DFT results

compound & method & remark & Co-Cl separation at the saddle point for the dissociating bond [Å] & Cl-Si bond length in the transition state (forming bond) [Å] & imaginary frequency of the transition state (magnitude, rigid slab) [cm^-1] & total net Bader charge of the adsorbed species in the TS geometry [e] & change in forward activation energy on including zero-point energy [eV] \\
\hline
the reaction CoCl2* + SiH3* → CoCl* + SiH3Cl* on Co/Si-terminated CoSi2(110) & rev-vdW-DF2 & further bonds break past the saddle & 4.35 & 2.62 & 22 & -1.00 & -0.03 \\